{"formula": "DyPtGa intermetallic", "sg": "Pnma", "xc": "DFT-r2SCAN", "E_f [eV atom⁻¹]": -1.22}
{"formula": "Zr3Pd3In2Al intermetallic", "sg": "Amm2", "xc": "DFT-r2SCAN", "E_f [eV atom⁻¹]": -0.72}
{"formula": "MgTi2Ir3 intermetallic", "sg": "P4/mmm", "xc": "DFT-r2SCAN", "E_f [eV atom⁻¹]": -0.86}
{"formula": "cobalt palladium boride (CoPdB)", "sg": "Fdd2", "xc": "DFT-r2SCAN", "E_f [eV atom⁻¹]": -0.10}
{"formula": "silver hafnium fluoride (Ag2HfF6)", "sg": "P2_1/c", "xc": "DFT-r2SCAN", "E_f [eV atom⁻¹]": -2.74}
{"formula": "Tl2TeI8", "sg": "C2/m", "xc": "r²SCAN+rVV10", "E_f [eV atom⁻¹]": -0.26}
{"formula": "BaYMnTe4", "sg": "P21/m", "xc": "r²SCAN+rVV10", "E_f [eV atom⁻¹]": -1.32}
{"formula": "LaAuSb2", "sg": "I4/mmm", "xc": "r²SCAN+rVV10", "E_f [eV atom⁻¹]": -0.87}
{"formula": "Mn4Ni15Al intermetallic", "sg": "P4/mmm", "xc": "DFT-r2SCAN", "E_f [eV atom⁻¹]": -0.24}
{"formula": "MgNi2RhC", "sg": "P4/mmm", "xc": "DFT-r2SCAN", "E_f [eV atom⁻¹]": -0.17}
{"formula": "Bi4HgSeS6", "sg": "C2/m", "xc": "r²SCAN+rVV10", "E_f [eV atom⁻¹]": -0.41}
{"formula": "RbTlCa2F6", "sg": "Fm-3m", "xc": "DFT-r2SCAN", "E_f [eV atom⁻¹]": -3.49}
{"formula": "potassium zinc plutonium oxide (K4ZnPu3O12)", "sg": "Im-3m", "xc": "r²SCAN+U", "E_f [eV atom⁻¹]": -2.39}
{"formula": "NaHg6Tl intermetallic", "sg": "P4/mmm", "xc": "DFT-r2SCAN", "E_f [eV atom⁻¹]": -0.12}
{"formula": "Cu2OF2", "sg": "Fddd", "xc": "r²SCAN+U", "E_f [eV atom⁻¹]": -1.39}
{"formula": "La2PdAu3Zn4 intermetallic", "sg": "P-4m2", "xc": "DFT-r2SCAN", "E_f [eV atom⁻¹]": -0.63}
{"formula": "BaSc4Si5O17", "sg": "P2_1/m", "xc": "DFT-r2SCAN", "E_f [eV atom⁻¹]": -3.41}
{"formula": "Mg3Pd2Ga3 intermetallic", "sg": "Cmcm", "xc": "DFT-r2SCAN", "E_f [eV atom⁻¹]": -0.47}
{"formula": "YSc2Cu2Ga2 intermetallic", "sg": "R-3m", "xc": "DFT-r2SCAN", "E_f [eV atom⁻¹]": -0.47}
{"formula": "lutetium iron oxide (LuFe2O4)", "sg": "C2/m", "xc": "r²SCAN+U", "E_f [eV atom⁻¹]": -2.39}
{"formula": "Zr5Rh4Zn intermetallic", "sg": "P4/mmm", "xc": "DFT-r2SCAN", "E_f [eV atom⁻¹]": -0.70}
{"formula": "Mg2AuGa3", "sg": "Pmm2", "xc": "DFT-r2SCAN", "E_f [eV atom⁻¹]": -0.25}
{"formula": "cesium strontium uranium chloride (CsSrUCl6)", "sg": "P-31c", "xc": "r²SCAN+U", "E_f [eV atom⁻¹]": -2.45}
{"formula": "barium bismuth oxide (Ba4Bi2O)", "sg": "P2_1/m", "xc": "r²SCAN+rVV10", "E_f [eV atom⁻¹]": -1.68}